{"formula": "In4Al2P5As", "sg": "P3m1", "xc": "PBEsol0", "calculated lowest direct bandgap [eV]": 2.156}
{"formula": "La2ScAlO6", "sg": "C2/m", "xc": "HSE06 hybrid DFT", "mean distance between the lanthanum site and the 5 closest atoms [Å]": 2.486}